CrP2O8 [C2/c]
functional: r2SCAN
theoretical least direct gap: 0.34 eV

D019 WIr3 [P63/mmc], at 300 K
functional: r2SCAN
remark: metallic, and in good metals electrons carry most of the heat; the lattice part leaves out scattering by electrons, so may be too high
electronic thermal conductivity by Wiedemann Franz at 300 K: 41 W/(m K)
lattice thermal conductivity: 25 W/(m K)
isotopically pure lattice thermal conductivity: 26 W/(m K)
lattice thermal conductivity in 100 nm grains: 17 W/(m K)
lattice thermal diffusivity: 9.1 mm²/s
isochoric heat capacity: 2.74 MJ/(m³ K)
heat capacity weighted anharmonic linewidth percent of frequency: 0.24

rhombohedral Sr2BiIn3O8 [R3m]
functional: r2SCAN
highest polar longitudinal frequency: 595 cm-1

monoclinic Na2Cu2TeO6 [C2/m], at 300 K
functional: r2SCAN
lattice thermal conductivity: 6.8 W/(m K)
isotopically pure lattice thermal conductivity: 6.9 W/(m K)
lattice thermal conductivity in 100 nm grains: 4.7 W/(m K)
lattice thermal diffusivity: 2.6 mm²/s
isochoric heat capacity: 2.65 MJ/(m³ K)
heat capacity weighted anharmonic linewidth percent of frequency: 1.8